DFT results

At the TASK level, a germanium vacancy close to the interface between SiO2 and Si0.5Ge0.5(001) strained to the Si lattice constant (distance into Si0.5Ge0.5 from interface 2: 6.2 Å, first coordination shell of 2 Ge and 2 Si) (remark: one site in one model; one charge is only metastable; a nearby site is lower; a lower state of another sort isn't counted; not converged with the cell's size; the same calculation in HSE06 missed its lab check) shows an ε(-2/-3) − E_VBM, Si0.5Ge0.5 of 1.32 eV.